Formula	System	Functional	C-H bond length within the adsorbate [Å]
CH4 adsorbed on Si-terminated PtSi(011) (axes b < a < c) precovered with 3.8 CH3 per nm²	1.58 nm² cell	rev-vdW-DF2	1.10
Al(N(CH3)2)3 on the Al/Ru-terminated RuAl(110) surface	-	rev-vdW-DF2	1.17